{"compound": "Zr4GaC2P", "space_group": "P-6m2", "method": "DFT (r2SCAN)", "formation energy per atom [eV atom⁻¹]": -1.06}
{"compound": "Tl₅In₃Zr₂Te₈", "space_group": "P1, no. 1", "method": "SOGGA11", "remark": "doubtful: it includes the strain energy of another functional's geometry", "formation energy per atom [eV atom⁻¹]": -0.55}
{"compound": "La₂RhSn₄", "space_group": "Amm2, no. 38", "method": "optB88-vdW", "remark": "doubtful: it includes the strain energy of another functional's geometry", "formation energy per atom [eV atom⁻¹]": -0.60}
{"compound": "CoPtIr₂Ge₂Si₆", "space_group": "Pm, no. 6", "method": "vdW-DF", "remark": "doubtful: it includes the strain energy of another functional's geometry", "formation energy per atom [eV atom⁻¹]": -0.17}
{"compound": "wolframite-type gallium tantalate", "method": "SevenNet-0+D3(BJ) (machine-learned potential)", "formation energy per atom [eV atom⁻¹]": -2.51}
{"compound": "BaSnO3", "space_group": "R-3", "method": "hybrid DFT (HSE06)", "formation energy per atom [eV atom⁻¹]": -2.16}
{"compound": "Zr₃Ir₂PdAl₃", "space_group": "P-62m, no. 189", "method": "PET-OMat-S (machine-learned potential)", "formation energy per atom [eV atom⁻¹]": -0.89}
{"compound": "half-Heusler VRuSb", "space_group": "F-43m", "method": "MACE-MPA-0+D3(BJ) (machine-learned potential)", "formation energy per atom [eV atom⁻¹]": -0.21}
{"compound": "SrInGaO₄", "space_group": "Imma, no. 74", "method": "SOGGA11", "formation energy per atom [eV atom⁻¹]": -1.59}
{"compound": "ZrPd₂Cu", "space_group": "I4/mmm, no. 139", "method": "DFT-PBEsol", "formation energy per atom [eV atom⁻¹]": -0.63}
{"compound": "Lu₃In₃Te₅Se", "space_group": "Cm, no. 8", "method": "hybrid DFT (HSE06)", "formation energy per atom [eV atom⁻¹]": -1.12}
{"compound": "CoCuAl₂", "space_group": "Cmme, no. 67", "method": "DFT-PBEsol", "formation energy per atom [eV atom⁻¹]": -0.41}
{"compound": "La₈As₅S₃", "space_group": "R-3m, no. 166", "method": "MACE-MPA-0 (machine-learned potential)", "formation energy per atom [eV atom⁻¹]": -1.83}
{"compound": "W3Mo2S7Se3", "space_group": "Cm", "system": "sheet, 1 layer", "method": "HSE06+D3(BJ)", "remark": "doubtful: it includes the strain energy of another functional's geometry", "formation energy per atom [eV atom⁻¹]": -0.77}
{"compound": "MgZn₃S₂Se₂", "space_group": "Pm, no. 6", "method": "WC", "formation energy per atom [eV atom⁻¹]": -0.90}
{"compound": "Ta₅Rh", "space_group": "P4/mmm, no. 123", "method": "DFT-PBEsol", "formation energy per atom [eV atom⁻¹]": -0.19}
{"compound": "ScAl₂Te₄", "space_group": "Imma, no. 74", "method": "BLYP", "remark": "doubtful: it includes the strain energy of another functional's geometry", "formation energy per atom [eV atom⁻¹]": -0.71}
{"compound": "ThZrTiO₆", "space_group": "Cm, no. 8", "method": "r2SCAN+D3(BJ)-ATM", "remark": "doubtful: it includes the strain energy of another functional's geometry", "formation energy per atom [eV atom⁻¹]": -3.73}
{"compound": "RuPt₅Pd₄", "space_group": "P4/mmm, no. 123", "method": "r2SCAN+SOC", "remark": "doubtful: it includes the strain energy of another functional's geometry", "formation energy per atom [eV atom⁻¹]": -0.04}
{"compound": "TaMo₃ReS₁₀", "space_group": "Cm, no. 8", "method": "r2SCAN+D3(BJ)", "formation energy per atom [eV atom⁻¹]": -1.04}
{"compound": "Co₃Zn₂Ge₂", "space_group": "R-3m, no. 166", "method": "rVV10", "remark": "doubtful: it includes the strain energy of another functional's geometry", "formation energy per atom [eV atom⁻¹]": -0.05}
{"compound": "Hf4IrAu", "space_group": "P4/mmm", "method": "MS1", "remark": "doubtful: it includes the strain energy of another functional's geometry", "formation energy per atom [eV atom⁻¹]": -0.60}
{"compound": "HfZr2Fe", "space_group": "Cmc21", "method": "DFT-PBEsol", "formation energy per atom [eV atom⁻¹]": -0.16}
{"compound": "Zr₄Co₃RuSi₄", "space_group": "P-1, no. 2", "method": "DFT (r2SCAN)", "formation energy per atom [eV atom⁻¹]": -0.81}